First-principles data

DFT (PBEsol) gives the Rh2Si-terminated MnP-type RhSi(101) / 7 atomic planes of N-terminated rock-salt TiN(111) / Rh2Si-terminated MnP-type RhSi(101) junction (bottom layer first, near-coincidence cell with 4, 14 and 4 surface unit cells, strain no more than 3.8%, twist angles between neighbouring crystals' close-packed directions θ1 = 8°, θ2 = 8°, parallel lead orientations (no twin)) (remark: the same calculation in r2SCAN missed its lab check; an idealized interface; a lower structure may exist) a work of adhesion between the TiN and the upper RhSi of 2.36 J m-2.

r2SCAN meta-GGA gives the hcp Ru(0001) / Rh2Si-terminated MnP-type RhSi(101) junction (listed from the bottom up, matched at 12:3 surface cells, strained by up to 2.1%, close-packed rows parallel) (remark: this method missed its lab check; an idealized interface) a work of adhesion between lower Ru and upper RhSi of 3.73 J m-2.

RPBE gives the Ru(0001)/Ir(111) interface (hcp/fcc) (the lowest in energy of 3 small samples, listed from the bottom up, strained by up to 0.3%, close-packed rows parallel, with about 25% of the atoms exchanged at random between the two interfacial planes) (remark: the same calculation in r2SCAN missed its lab check; the mixing is imposed, and needn't be stable) a work of adhesion per unit area for Ir atop Ru, including the energy of reversing the intermixing of 4.73 J m-2.

r2SCAN+rVV10 predicts that the coincidence interface of tetragonal MoSi2(110) with β-Si3N4(0001) (3:1 surface unit cells, twist angle 29.9°, in-plane strain in Si3N4 of 3.1% and 2.8%) (remark: the same calculation in r2SCAN missed its lab check; an idealized interface; a lower structure may exist) has a thermodynamic work of adhesion of 2.69 J m-2 and a separation energy of the interface, with interfacial atoms staying on their original sides of 2.69 J m-2.

DFT (PBEsol) gives the L12 Al3Sc(111) / MnP-type NiSi(010) junction (listed from the bottom up, strained by up to 1.9%, each crystal's close-packed rows turned from the last one's by 14°) (remark: the same calculation in r2SCAN missed its lab check; an idealized interface) a work of adhesion (WoA) at the bottom Al3Sc/top NiSi interface of 2.88 J m-2.

r2SCAN meta-GGA predicts that the Cu(111)/Rh(111) interface between fcc Cu and fcc Rh (minimum-energy structure of 3 small models, bottom layer first, surface-cell ratio 13:12, strain ≤ 1.1%, close-packed rows misoriented by 16°, random exchange of about 50 at.% between the two interface planes) (remark: this method missed its lab check; the mixing is imposed, and needn't be stable; it has moments that may be an artifact) has a work of adhesion per unit area for Rh atop Cu, including the energy of reversing the intermixing of 3.04 J m-2.

DFT (PBEsol) predicts that the fcc Cu(111)/HfN(001)/fcc Cu(111) junction with 4 atomic layers of rock-salt HfN (in bottom-up order, commensurate supercell of 15:8:15 surface cells, at most 1.8% strain, no twist between close-packed rows, electrodes mutually aligned) (remark: the same calculation in r2SCAN missed its lab check; an idealized interface) has a work of adhesion Wad of the interface between HfN and the top Cu layer of 1.92 J m-2.

RPBE predicts that the hcp Ru(0001) / C54 TiSi2(001) junction (listed from the bottom up, matched at 3:1 surface cells, strained by up to 1%, close-packed rows parallel, with a the shortest axis and c the longest) (remark: the same calculation in r2SCAN missed its lab check; an idealized interface) has a work of adhesion between lower Ru and upper TiSi2 of 4.26 J m-2.

r2SCAN meta-GGA gives the coincidence interface of NiAl(110) with Ru(0001) (domain matching at 8:15 surface unit cells, 30° twist, Ru carrying strains of -0.2% and -2.2%) (remark: this method missed its lab check; an idealized interface) a thermodynamic work of adhesion of 3.70 J m-2.

RPBE predicts that the Al-terminated θ-CuAl2(110) / 4 atomic planes of hcp Ru(0001) / Al-terminated θ-CuAl2(110) junction (listed bottom to top, 1:3:1 surface-cell match, strain ≤ 3.1%, close-packed rows parallel) (remark: the same calculation in r2SCAN missed its lab check; an idealized interface) has a W_adh between Ru and the upper CuAl2 slab of 2.92 J m-2.

RPBE gives the coincidence interface of Ir(111) with Ti-terminated TiN(111) (16:13 surface unit cells, twist angle 13.9°, in-plane strain in TiN of 0.8% and 0.8%) (remark: the same calculation in r2SCAN missed its lab check; an idealized interface) a thermodynamic work of adhesion of 4.98 J m-2.

RPBE predicts that the D023 Al3Zr(114) / 7 atomic planes of N-terminated rock-salt TiN(111) / D023 Al3Zr(114) junction (listed from the bottom up, matched at 1:8:1 surface cells, strained by up to 3.6%, close-packed rows parallel, the two leads aligned) (remark: the same calculation in r2SCAN missed its lab check; an idealized interface) has a work of adhesion between the TiN and the upper Al3Zr of 3.35 J m-2.

r2SCAN meta-GGA predicts that the hcp Ru(0001) / 11 atomic planes of Ta-terminated WC-type TaN(0001) / hcp Ru(0001) junction (layers given from bottom to top, coincidence supercell of 16:13:16 surface cells, strain ≤ 1.4%, close-packed directions rotated by 14° then 14° from one crystal to the next) (remark: this method missed its lab check; an idealized interface; it has moments that may be an artifact) has a work of adhesion Wad of the interface between TaN and the top Ru layer of 5.56 J m-2.

r2SCAN+rVV10 predicts that the coincidence interface of Ru(0001) with Ti-terminated TiN(111) (16:13 surface unit cells, twist angle 13.9°, in-plane strain in TiN of 0.3% and 0.3%) (remark: the same calculation in r2SCAN missed its lab check; an idealized interface) has a thermodynamic work of adhesion of 5.83 J m-2.

r2SCAN meta-GGA predicts that the Mo/TiN/Mo sandwich with bcc (110) metal and a 15-plane, N-terminated B1 TiN(111) interlayer (listed bottom to top, 10:9:10 surface-cell match, strain ≤ 0.9%, close-packed rows parallel) (remark: this method missed its lab check; an idealized interface) has a work of adhesion Wad of the interface between TiN and the top Mo layer of 4.58 J m-2.

r2SCAN meta-GGA gives the coincidence interface of Rh(111) with N-terminated TiN(111) (16:13 surface unit cells, twist angle 13.9°, in-plane strain in TiN of -0.4% and -0.4%) (remark: this method missed its lab check; an idealized interface) a thermodynamic work of adhesion of 2.13 J m-2.

RPBE gives the junction with 7 monolayers of bcc Mo(110) between two fcc Rh(111) electrodes (bottom-up layer order, 6:5:6 surface meshes in the common cell, largest strain 3%, in-plane misorientation of close-packed rows 19° between layers 1 and 2 and 19° between layers 2 and 3, twinned electrodes) (remark: the same calculation in r2SCAN missed its lab check; an idealized interface) an adhesion energy of the Mo/upper Rh interface of 4.11 J m-2.

RPBE predicts that the bcc W(110) / 7 atomic planes of N-terminated rock-salt TiN(111) / bcc Mo(110) junction (listed from the bottom up, matched at 10:9:10 surface cells, strained by up to 1.1%, close-packed rows parallel) (remark: the same calculation in r2SCAN missed its lab check; an idealized interface) has an adhesion energy Wad between the bottom W and the TiN film of 3.80 J m-2 and a work of adhesion Wad of the interface between TiN and the top Mo layer of 3.84 J m-2.

DFT (PBEsol) predicts that the C11b MoSi2(110) / CsCl-type RhAl(110) junction (bottom-up sequence, lattice matching 8:11 (surface cells), largest strain 2.2%, in-plane rotation of close-packed rows 13° per successive crystal) (remark: the same calculation in r2SCAN missed its lab check; an idealized interface) has a work of adhesion (WoA) at the bottom MoSi2/top RhAl interface of 3.06 J m-2.

r2SCAN meta-GGA gives the C40 NbSi2(0001) / 4 atomic planes of hcp Ru(0001) / C40 NbSi2(0001) junction (listed bottom to top, 1:3:1 surface-cell match, strain ≤ 1.6%, close-packed rows parallel) (remark: this method missed its lab check; an idealized interface) a W_adh between Ru and the upper NbSi2 slab of 5.01 J m-2.

vdW-DF-cx gives the C11b MoSi2(110) / one sheet of graphene / C11b MoSi2(110) junction (bottom-up order, 4:13:4 commensurate surface cells, strain magnitude ≤ 1.1%, twist of 16° then 16° between successive close-packed rows, sheet zigzag rows taken as its close-packed rows) (remark: the same calculation in r2SCAN missed its lab check; an idealized interface) a work of adhesion (between the graphene and the upper MoSi2) of 0.55 J/m².

r2SCAN meta-GGA predicts that the hcp Ru(0001) / MnP-type NiSi(010) junction (listed from the bottom up, matched at 13:3 surface cells, strained by up to 2.8%, each crystal's close-packed rows turned from the last one's by 3°) (remark: this method missed its lab check; an idealized interface; a lower structure may exist) has a work of adhesion between lower Ru and upper NiSi of 4.29 J m-2.

DFT (PBEsol) gives the C54 TiSi2(001) / CsCl-type IrAl(110) junction (bottom → top, 5:8 surface cells, max. strain 1.2%, θ = 23° between close-packed rows of successive crystals, axes a < b < c) (remark: the same calculation in r2SCAN missed its lab check; an idealized interface) a work of adhesion (WoA) at the bottom TiSi2/top IrAl interface of 3.11 J m-2.

r2SCAN meta-GGA gives the coincidence interface of B20 CoSi(001) with Ta-terminated WC-type TaN(0001) (8:21 surface unit cells, twist angle 0°, in-plane strain in TaN of -0.5% and -1.5%) (remark: this method missed its lab check; an idealized interface; the interface was relaxed in a higher electronic state; its electronic or magnetic state is unsure) a thermodynamic work of adhesion of 4.14 J m-2.

DFT (PBEsol) predicts that the N-terminated rock-salt TiN(111) / fcc Cu(111) junction (listed from the bottom up, matched at 9:13 surface cells, strained by up to 0.8%, each crystal's close-packed rows turned from the last one's by 14°) (remark: the same calculation in r2SCAN missed its lab check; an idealized interface) has a work of adhesion of Cu on TiN of 2.20 J m-2.

DFT (PBEsol) predicts that the bcc Mo(110) / fcc Ir(111) junction (listed from the bottom up, matched at 11:12 surface cells, strained by up to 1.8%, each crystal's close-packed rows turned from the last one's by 13°) (remark: the same calculation in r2SCAN missed its lab check; an idealized interface) has a work of adhesion between the lower Mo and the upper Ir of 5.40 J m-2.

r2SCAN meta-GGA gives the bcc Mo(110) / Hf-terminated CuAl2-type Hf2Si(110) junction (bottom-up layer order, 10:3 surface-cell ratio, up to 1% applied strain, close-packed rows parallel) (remark: this method missed its lab check; an idealized interface; it has moments that may be an artifact; a lower structure may exist) a work of adhesion between lower Mo and upper Hf2Si of 4.34 J m-2.

RPBE predicts that the bcc Mo(110) / L12 Al3Zr(111) junction (bottom-up layer order, 12:3 surface-cell ratio, up to 2.9% applied strain, close-packed rows parallel) (remark: the same calculation in r2SCAN missed its lab check; an idealized interface) has a work of adhesion between lower Mo and upper Al3Zr of 3.17 J m-2.

DFT (PBEsol) predicts that the fcc Ir(111) / D023 Al3Zr(114) junction (bottom-up sequence, lattice matching 28:3 (surface cells), largest strain 1.4%, in-plane rotation of close-packed rows 13° per successive crystal) (remark: the same calculation in r2SCAN missed its lab check; an idealized interface) has a work of adhesion between lower Ir and upper Al3Zr of 4.33 J m-2.

DFT (PBEsol) gives the coincidence interface of RhAl(110) with O-terminated α-quartz SiO2(0001) (10:6 surface unit cells, twist angle 0°, in-plane strain in SiO2 of 0.9% and -1.1%) (remark: the same calculation in r2SCAN missed its lab check; an idealized interface; a lower structure may exist; the partner has distorted; the bare oxygen-rich face may have a lower form) a thermodynamic work of adhesion of 4.61 J m-2.

vdW-DF-cx predicts that the CsCl-type RuAl(110) / one sheet of h-BN / CsCl-type RuAl(110) junction (bottom-up order, 5:12:5 commensurate surface cells, strain magnitude ≤ 1.4%, twist of 5° then 5° between successive close-packed rows, sheet zigzag rows taken as its close-packed rows) (remark: the same calculation in r2SCAN missed its lab check; an idealized interface; a layer is distorted or partly rebuilt) has a work of adhesion (between the h-BN and the upper RuAl) of 0.95 J/m².

RPBE gives the CsCl-type RuSi(110) / NaCl-type TiN(111) (7 atomic planes, N-terminated) / CsCl-type RuSi(110) junction (layers given from bottom to top, coincidence supercell of 7:11:7 surface cells, strain ≤ 2.6%, close-packed directions rotated by 17° then 17° from one crystal to the next) (remark: the same calculation in r2SCAN missed its lab check; an idealized interface) a work of adhesion (between the lower RuSi and the TiN) of 0.96 J/m² and a work of adhesion between the TiN and the upper RuSi of 0.98 J m-2.